{"formula": "cubic Cs2LiYI6", "sg": "Fm-3m", "case": "uniaxial strain ε = -1% along [110]", "xc": "r2SCAN", "V/N [Å³/atom]": 43}
{"formula": "hexagonal Hf3Co2Ni3", "sg": "P-62m", "xc": "SevenNet-0 (machine-learned potential)", "remark": "doubtful: it relaxed to a cell whose proportions differ from the given one's by over 8%", "V/N [Å³/atom]": 15}
{"formula": "Au9In3Bi2Sb", "sg": "R3", "case": "at 4 GPa", "xc": "PBEsol", "V/N [Å³/atom]": 21}
{"formula": "CH4N2O", "sg": "Pnma", "xc": "r2SCAN+D3(BJ)", "V/N [Å³/atom]": 8}
{"formula": "tetragonal Pt4CuZn3", "sg": "I4/mmm", "xc": "SevenNet-l3i5 (machine-learned potential)", "V/N [Å³/atom]": 14}
{"formula": "orthorhombic Mo3Co3Ag2", "sg": "Pmm2", "xc": "SevenNet-l3i5 (machine-learned potential)", "V/N [Å³/atom]": 14}
{"formula": "monoclinic Co6NiPd", "sg": "Pm", "case": "ordered Pm structure with 67% unlike-atom pairs", "xc": "EAM (force field)", "V/N [Å³/atom]": 12}
{"formula": "orthorhombic PdO2F", "sg": "C2221", "xc": "PBEsol", "V/N [Å³/atom]": 11}